{"formula": "ordered Ge0.25Si0.75", "sg": "I-42d", "xc": "DD-r2SCANH with spin-orbit coupling", "calculated bandgap [eV]": 1.05}
{"formula": "Ca3Ta2Si", "sg": "P4/nmm", "case": "(001) surface", "xc": "DFT (r2SCAN)", "electron work function [eV]": 3.10}
{"formula": "ordered KHgSbTe2.5Se0.5", "sg": "Pmn2_1", "xc": "DFT (r2SCAN)", "calculated density [g cm⁻³]": 5.30, "formation energy with respect to competing phases [meV atom⁻¹]": 20, "cohesive energy per atom [eV/atom]": 2.30}
{"formula": "stannite-type Cu2ZnSiTe4", "case": "temperature: 300", "xc": "Boltzmann equation in r2SCAN", "average κL at room temperature (BTE, r2SCAN) [W m⁻¹ K⁻¹]": 8.36, "smallest principal value of the lattice thermal conductivity tensor at room temperature from the Boltzmann transport equation with r²SCAN [W m⁻¹ K⁻¹]": 7.15, "κL anisotropy (max/min) at room temperature from the r²SCAN phonon BTE": 1.25, "mean fractional phonon linewidth at room temperature from r²SCAN Boltzmann transport calculations [%]": 1.04, "coherence fraction κC/(κP + κC) at room temperature from r2SCAN BTE calculations [%]": 1.08}
{"formula": "Sr4BiO7", "sg": "P21", "xc": "Boltzmann equation in the hybrid HSE06", "remark": "without scattering by spins", "max-to-min anisotropy ratio of the phonon thermal conductivity at room temperature from HSE06 BTE calculations": 1.21, "lattice contribution to the thermal conductivity at room temperature, minimized over direction (Boltzmann equation, HSE06 hybrid functional) [W m⁻¹ K⁻¹]": 1.50, "orientation-averaged phonon thermal conductivity at room temperature calculated with the HSE06 hybrid functional [W m⁻¹ K⁻¹]": 1.7}
{"formula": "GaSeCl", "sg": "P3m1", "xc": "HSE06+D3", "calculated bandgap [eV]": 3.36}
{"formula": "MgZnO2", "sg": "P-4m2", "xc": "hybrid DFT (HSE06)", "calculated bandgap [eV]": 3.70, "observed": "Mg0.5Zn0.5O (alloy): band gap = 4.5 eV (film, metastable solid solution)"}
{"formula": "ordered NaInBiSb2.5As0.5", "sg": "P2_1/m", "xc": "hybrid DFT (HSE06)", "calculated Eg (direct) [eV]": 0.76}
{"formula": "TlAlO2", "sg": "R32", "xc": "hybrid DFT (HSE06)", "calculated bandgap [eV]": 3.30}
{"formula": "ZnTi6N4", "sg": "Cmcm", "xc": "DFT (r2SCAN)", "calculated density [g cm⁻³]": 5.49, "formation energy with respect to competing phases [meV atom⁻¹]": 25, "cohesive energy per atom [eV/atom]": 5.96, "electronic DOS g(EF) [per eV per atom]": 0.46}
{"formula": "RhIrP(331) surface", "sg": "F-43m", "xc": "DFT (r2SCAN)", "γ_surf [J/m^2]": 2.04}
{"formula": "Cd2AsI", "sg": "I-42d", "xc": "r2SCAN+rVV10", "calculated density [g cm⁻³]": 5.32, "formation energy with respect to competing phases [meV atom⁻¹]": 21, "cohesive energy per atom [eV/atom]": 2.14}
{"formula": "Cu7Be6", "sg": "I4/mmm", "xc": "DFT (r2SCAN)", "bulk elastic modulus [GPa]": 156}
{"formula": "CaMgMn2O4", "sg": "Pc", "xc": "DFT (r2SCAN)", "calculated density [g cm⁻³]": 3.64, "formation energy with respect to competing phases [meV atom⁻¹]": 81, "cohesive energy per atom [eV/atom]": 5.12}
{"formula": "La3Bi3O11", "sg": "Pn-3", "xc": "DFT (r2SCAN)", "formation energy per atom [eV/atom]": -2.20}
{"formula": "rock salt KI", "xc": "G0W0@r2SCAN (with r2SCAN's spin-orbit coupling added)", "calculated G0W0+SOC direct band gap [eV]": 6.27, "calculated difference between the direct and fundamental band gaps (G0W0+SOC) [eV]": 0.00}
{"formula": "ordered Mg0.5Zn0.5Sb", "sg": "Pca2_1", "xc": "hybrid DFT (HSE06)", "calculated bandgap [eV]": 0.68}
{"formula": "NaPtHg", "sg": "F-43m", "xc": "DFT (r2SCAN)", "V/N [A^3/atom]": 22.5}
{"formula": "VO2F(110) surface", "sg": "Pmmn", "xc": "r2SCAN+rVV10", "valence band maximum below the vacuum level [eV]": 9.23}
{"formula": "HfReB4", "sg": "Pbam", "xc": "Meep, on r2SCAN", "contrast for dense lines and spaces on the mask [%]": 97.4, "mask ΔBF between two pitches [nm]": 5.4}
{"formula": "Au4Hg3Zn", "sg": "P4/mmm", "xc": "DFT (r2SCAN)", "calculated density [g cm⁻³]": 16.22, "formation energy with respect to competing phases [meV atom⁻¹]": 94, "cohesive energy per atom [eV/atom]": 2.06, "electronic DOS g(EF) [per eV per atom]": 0.27}
{"formula": "K2HfTe2Cl", "sg": "P-3m1", "xc": "r2SCAN+rVV10", "remark": "the magnetic order is undecided", "magnetic moment per atom [μ_B/atom]": 0.03}
{"formula": "ThIrSb", "sg": "P6_3mc", "xc": "Boltzmann equation in r2SCAN", "coherence fraction κC/(κP + κC) at room temperature from r2SCAN BTE calculations [%]": 10.80, "mean fractional phonon linewidth at room temperature from r²SCAN Boltzmann transport calculations [%]": 4.49}
{"formula": "bismuthinite (Bi2S3)", "xc": "r2SCAN+rVV10", "magnetic moment per atom [μ_B/atom]": 0.00}
{"formula": "Cu2PdO2", "sg": "P2/m", "xc": "r2SCAN+U", "V/N [A^3/atom]": 16.9}
{"formula": "LiCu2Sn", "sg": "Fm-3m", "case": "(110) surface", "xc": "DFT (r2SCAN)", "electron work function [eV]": 4.20}
{"formula": "CaCoO3", "sg": "Pnma", "case": "(121) surface", "xc": "DFT (r2SCAN)", "electron work function [eV]": 5.87}
{"formula": "Al8Hf3N12", "sg": "P31m", "xc": "DFT (r2SCAN)", "V/N [A^3/atom]": 11.5}
{"formula": "Si7P9H3", "sg": "P3", "xc": "r2SCAN, of the electrons alone, at long wavelengths", "n_max − n_min": 0.471, "refractive index (RI)": 2.606}
{"formula": "Cs4KSiBiAs2", "sg": "P21/m", "xc": "DFT (r2SCAN)", "magnetic moment per atom [μ_B/atom]": 0.00}
{"formula": "In2Ga2Hf5O16", "sg": "C2/m", "xc": "DFT (r2SCAN)", "calculated density [g cm⁻³]": 7.84, "formation energy with respect to competing phases [meV atom⁻¹]": 44, "cohesive energy per atom [eV/atom]": 6.54}
{"formula": "Co3Mn3Ge2Te4", "sg": "P-6m2", "xc": "DFT (PBEsol)", "calculated density [g cm⁻³]": 7.56, "formation energy with respect to competing phases [meV atom⁻¹]": 78, "electronic DOS g(EF) [per eV per atom]": 0.74}